We ran HSE06@PBE on the (11-20) surface plane of trigonal CdHgZnTe₃ (cadmium mercury zinc telluride) in P3m1, no. 156 (6.7 Å film) and found that its calculated smallest direct gap is 1.940 eV. When Mg substituting for Sc (site 4 of 4) in Sc4GaAl3N8 in Cm (1 in 8) is calculated with r2SCAN, the substitution energy is 3.75 eV. We ran r²SCAN+D3(BJ) on monoclinic GaAl₂Te₃ (gallium aluminum telluride) in C2/m, no. 12 and found that its hole mass (harmonic mean over directions) is 0.488 m_e. When a neutral Si vacancy in SrPd4Si in Pmma (24-atom cell, from the pure elements) is calculated with r2SCAN, the formation energy is 2.49 eV.